{"compound": "the gas-phase ligand exchange Sc(C2H5)2Br + Zn(C2H5)2 → Sc(C2H5)3 + Zn(C2H5)Br", "method": "collision-limit rate theory on r2SCAN-D4//ωB97X-D3(BJ)", "remark": "not checked against measurements; no saddle was found, and the real rate may be far lower", "decadic logarithm of an upper limit on the reaction rate constant in cm³ per molecule per second at 100 °C in the high-pressure limit": -19.2, "decadic logarithm of an upper limit on the reaction rate constant in cm³ per molecule per second at 200 °C in the high-pressure limit": -17.1, "decadic logarithm of an upper limit on the reaction rate constant in cm³ per molecule per second at 300 °C in the high-pressure limit": -15.6, "decadic logarithm of an upper limit on the reaction rate constant in cm³ per molecule per second at 400 °C in the high-pressure limit": -14.6}
{"compound": "gas-phase allyl/hydride exchange Ni(C3H5)Cp + GeH4 → Ni(H)Cp + GeH3CH2CHCH2", "method": "collision-limit rate theory on PBE0-D3(BJ)//ωB97X-D3(BJ)", "remark": "not checked against measurements; no saddle was found, and the real rate may be far lower; needs a change of spin, so may be far slower; a second search found a slower path, over a saddle", "common logarithm of an upper bound on the second-order rate constant in cm³/molecule/s (100 °C, singlet reaction path, infinite-pressure limit)": -20.5, "common logarithm of an upper bound on the second-order rate constant in cm³/molecule/s (200 °C, singlet reaction path, infinite-pressure limit)": -17.3, "common logarithm of an upper bound on the second-order rate constant in cm³/molecule/s (300 °C, singlet reaction path, infinite-pressure limit)": -15.2, "common logarithm of an upper bound on the second-order rate constant in cm³/molecule/s (400 °C, singlet reaction path, infinite-pressure limit)": -13.8}
{"compound": "gas-phase abstraction Hf(N(CH3)2)3Cp + OH → Hf(CH3NCH2)(N(CH3)2)2Cp + H2O", "method": "collision theory for hard spheres 5 Å across", "remark": "not checked against measurements; no saddle was found, and the real rate may be far lower", "decadic logarithm of an upper limit on the reaction rate constant in cm³ per molecule per second at 100 °C in the high-pressure limit": -9.3, "decadic logarithm of an upper limit on the reaction rate constant in cm³ per molecule per second at 200 °C in the high-pressure limit": -9.2, "decadic logarithm of an upper limit on the reaction rate constant in cm³ per molecule per second at 300 °C in the high-pressure limit": -9.2, "decadic logarithm of an upper limit on the reaction rate constant in cm³ per molecule per second at 400 °C in the high-pressure limit": -9.1}
{"compound": "reaction of Sc(NH2)2Br with NH3 to form Sc(NH2)3 and HBr in the gas phase", "method": "collision-limit rate theory on CCSD(T)//ωB97X-D3(BJ)", "remark": "the same calculation in ωB97M-V missed its lab check on rates; no saddle was found, and the real rate may be far lower; the pair may be trapped as a complex", "decadic logarithm of an upper limit on the reaction rate constant in cm³ per molecule per second at 100 °C in the high-pressure limit": -27.2, "decadic logarithm of an upper limit on the reaction rate constant in cm³ per molecule per second at 200 °C in the high-pressure limit": -23.4, "decadic logarithm of an upper limit on the reaction rate constant in cm³ per molecule per second at 300 °C in the high-pressure limit": -20.9, "decadic logarithm of an upper limit on the reaction rate constant in cm³ per molecule per second at 400 °C in the high-pressure limit": -19.1}
{"compound": "exchange reaction NiCl2(g) + Zn(C2H5)2(g) → Ni(C2H5)Cl(g) + Zn(C2H5)Cl(g)", "method": "collision-limit rate theory on CCSD(T)//ωB97X-D3(BJ)", "remark": "not checked against measurements; no saddle was found, and the real rate may be far lower; a large T1 diagnostic; one step's saddle wasn't found in DFT; needs a change of spin, so may be far slower; the pair may be trapped as a complex", "common logarithm of an upper bound on the second-order rate constant in cm³/molecule/s (100 °C, singlet reaction path, infinite-pressure limit)": -9.6, "common logarithm of an upper bound on the second-order rate constant in cm³/molecule/s (200 °C, singlet reaction path, infinite-pressure limit)": -9.5, "common logarithm of an upper bound on the second-order rate constant in cm³/molecule/s (300 °C, singlet reaction path, infinite-pressure limit)": -9.5, "common logarithm of an upper bound on the second-order rate constant in cm³/molecule/s (400 °C, singlet reaction path, infinite-pressure limit)": -9.4}
{"compound": "the gas-phase ligand exchange NbHCl4 + BH3 → NbH2Cl3 + BH2Cl", "method": "collision-limit rate theory on CCSD(T)//ωB97X-D3(BJ)", "remark": "not checked against measurements; no saddle was found, and the real rate may be far lower", "decadic logarithm of an upper limit on the reaction rate constant in cm³ per molecule per second at 100 °C in the high-pressure limit": -12.3, "decadic logarithm of an upper limit on the reaction rate constant in cm³ per molecule per second at 200 °C in the high-pressure limit": -11.3, "decadic logarithm of an upper limit on the reaction rate constant in cm³ per molecule per second at 300 °C in the high-pressure limit": -10.7, "decadic logarithm of an upper limit on the reaction rate constant in cm³ per molecule per second at 400 °C in the high-pressure limit": -10.3}
{"compound": "exchange reaction Ta(CH3O)5(g) + Zn(C2H5)2(g) → Ta(C2H5)(CH3O)4(g) + Zn(C2H5)(CH3O)(g)", "method": "collision-limit rate theory on ωB97M-V//ωB97X-D3(BJ)", "remark": "not checked against measurements; no saddle was found, and the real rate may be far lower", "decadic logarithm of an upper limit on the reaction rate constant in cm³ per molecule per second at 100 °C in the high-pressure limit": -19.4, "decadic logarithm of an upper limit on the reaction rate constant in cm³ per molecule per second at 200 °C in the high-pressure limit": -17.2, "decadic logarithm of an upper limit on the reaction rate constant in cm³ per molecule per second at 300 °C in the high-pressure limit": -15.7, "decadic logarithm of an upper limit on the reaction rate constant in cm³ per molecule per second at 400 °C in the high-pressure limit": -14.6}
{"compound": "gas-phase oxidative addition NbHCp2 + SiH4 → NbH2(SiH3)Cp2", "method": "collision theory for hard spheres 5 Å across", "remark": "not checked against measurements; no saddle was found, and the real rate may be far lower; needs a change of spin, so may be far slower; may be far slower at low pressure", "common logarithm of an upper bound on the second-order rate constant in cm³/molecule/s (100 °C, singlet reaction path, infinite-pressure limit)": -9.4, "common logarithm of an upper bound on the second-order rate constant in cm³/molecule/s (200 °C, singlet reaction path, infinite-pressure limit)": -9.3, "common logarithm of an upper bound on the second-order rate constant in cm³/molecule/s (300 °C, singlet reaction path, infinite-pressure limit)": -9.3, "common logarithm of an upper bound on the second-order rate constant in cm³/molecule/s (400 °C, singlet reaction path, infinite-pressure limit)": -9.3}
{"compound": "the gas-phase abstraction CrO2Cl2 + SiCl3 → CrO2Cl + SiCl4", "method": "collision theory for hard spheres 5 Å across", "remark": "not checked against measurements; no saddle was found, and the real rate may be far lower; one step's saddle wasn't found in DFT", "decadic logarithm of an upper limit on the reaction rate constant in cm³ per molecule per second at 100 °C in the high-pressure limit": -9.6, "decadic logarithm of an upper limit on the reaction rate constant in cm³ per molecule per second at 200 °C in the high-pressure limit": -9.5, "decadic logarithm of an upper limit on the reaction rate constant in cm³ per molecule per second at 300 °C in the high-pressure limit": -9.5, "decadic logarithm of an upper limit on the reaction rate constant in cm³ per molecule per second at 400 °C in the high-pressure limit": -9.5}
{"compound": "exchange reaction HfH3Cl(g) + BH3(g) → HfH4(g) + BH2Cl(g)", "method": "collision-limit rate theory on PBE0-D3(BJ)//ωB97X-D3(BJ)", "remark": "not checked against measurements; no saddle was found, and the real rate may be far lower; the pair may be trapped as a complex", "decadic logarithm of an upper limit on the reaction rate constant in cm³ per molecule per second at 100 °C in the high-pressure limit": -26.6, "decadic logarithm of an upper limit on the reaction rate constant in cm³ per molecule per second at 200 °C in the high-pressure limit": -22.9, "decadic logarithm of an upper limit on the reaction rate constant in cm³ per molecule per second at 300 °C in the high-pressure limit": -20.5, "decadic logarithm of an upper limit on the reaction rate constant in cm³ per molecule per second at 400 °C in the high-pressure limit": -18.9}
{"compound": "reaction of Al(NH2)Cl2 with NH3 to form Al(NH2)2Cl and HCl in the gas phase", "method": "collision-limit rate theory on ωB97M-V//ωB97X-D3(BJ)", "remark": "this method missed its lab check on rates; no saddle was found, and the real rate may be far lower; the pair may be trapped as a complex", "decadic logarithm of an upper limit on the reaction rate constant in cm³ per molecule per second at 100 °C in the high-pressure limit": -18.4, "decadic logarithm of an upper limit on the reaction rate constant in cm³ per molecule per second at 200 °C in the high-pressure limit": -16.5, "decadic logarithm of an upper limit on the reaction rate constant in cm³ per molecule per second at 300 °C in the high-pressure limit": -15.1, "decadic logarithm of an upper limit on the reaction rate constant in cm³ per molecule per second at 400 °C in the high-pressure limit": -14.2}
{"compound": "exchange reaction MoH2Cl3(g) + AlH3(g) → MoH3Cl2(g) + AlH2Cl(g)", "method": "collision theory for hard spheres 5 Å across", "remark": "not checked against measurements; no saddle was found, and the real rate may be far lower; one step's saddle wasn't found in DFT; the pair may be trapped as a complex", "decadic logarithm of an upper limit on the reaction rate constant in cm³ per molecule per second at 100 °C in the high-pressure limit": -9.4, "decadic logarithm of an upper limit on the reaction rate constant in cm³ per molecule per second at 200 °C in the high-pressure limit": -9.3, "decadic logarithm of an upper limit on the reaction rate constant in cm³ per molecule per second at 300 °C in the high-pressure limit": -9.3, "decadic logarithm of an upper limit on the reaction rate constant in cm³ per molecule per second at 400 °C in the high-pressure limit": -9.2}
{"compound": "exchange reaction TaH3Br2(g) + BH3(g) → TaH4Br(g) + BH2Br(g)", "method": "collision-limit rate theory on CCSD(T)//ωB97X-D3(BJ)", "remark": "not checked against measurements; no saddle was found, and the real rate may be far lower; the pair may be trapped as a complex", "decadic logarithm of an upper limit on the reaction rate constant in cm³ per molecule per second at 100 °C in the high-pressure limit": -26.4, "decadic logarithm of an upper limit on the reaction rate constant in cm³ per molecule per second at 200 °C in the high-pressure limit": -22.5, "decadic logarithm of an upper limit on the reaction rate constant in cm³ per molecule per second at 300 °C in the high-pressure limit": -20.0, "decadic logarithm of an upper limit on the reaction rate constant in cm³ per molecule per second at 400 °C in the high-pressure limit": -18.2}
{"compound": "exchange reaction TiH2Br2(g) + SiH4(g) → TiH3Br(g) + SiH3Br(g)", "method": "collision-limit rate theory on PBE0-D3(BJ)//ωB97X-D3(BJ)", "remark": "not checked against measurements; no saddle was found, and the real rate may be far lower; the pair may lose H2 instead", "decadic logarithm of an upper limit on the reaction rate constant in cm³ per molecule per second at 100 °C in the high-pressure limit": -26.5, "decadic logarithm of an upper limit on the reaction rate constant in cm³ per molecule per second at 200 °C in the high-pressure limit": -22.7, "decadic logarithm of an upper limit on the reaction rate constant in cm³ per molecule per second at 300 °C in the high-pressure limit": -20.2, "decadic logarithm of an upper limit on the reaction rate constant in cm³ per molecule per second at 400 °C in the high-pressure limit": -18.4}
{"compound": "gas-phase F/N(CH3)2 exchange between ZrF4 and Al(N(CH3)2)3 yielding Zr(N(CH3)2)F3 and Al(N(CH3)2)2F", "method": "collision theory for hard spheres 5 Å across", "remark": "not checked against measurements; no saddle was found, and the real rate may be far lower; the pair may be trapped as a complex", "decadic logarithm of an upper limit on the reaction rate constant in cm³ per molecule per second at 100 °C in the high-pressure limit": -9.6, "decadic logarithm of an upper limit on the reaction rate constant in cm³ per molecule per second at 200 °C in the high-pressure limit": -9.6, "decadic logarithm of an upper limit on the reaction rate constant in cm³ per molecule per second at 300 °C in the high-pressure limit": -9.5, "decadic logarithm of an upper limit on the reaction rate constant in cm³ per molecule per second at 400 °C in the high-pressure limit": -9.5}
{"compound": "exchange reaction MoF5(g) + AlI3(g) → MoF4I(g) + AlFI2(g)", "method": "collision theory for hard spheres 5 Å across", "remark": "not checked against measurements; no saddle was found, and the real rate may be far lower; one step's saddle wasn't found in DFT; the pair may be trapped as a complex", "decadic logarithm of an upper limit on the reaction rate constant in cm³ per molecule per second at 100 °C in the high-pressure limit": -9.7, "decadic logarithm of an upper limit on the reaction rate constant in cm³ per molecule per second at 200 °C in the high-pressure limit": -9.7, "decadic logarithm of an upper limit on the reaction rate constant in cm³ per molecule per second at 300 °C in the high-pressure limit": -9.6, "decadic logarithm of an upper limit on the reaction rate constant in cm³ per molecule per second at 400 °C in the high-pressure limit": -9.6}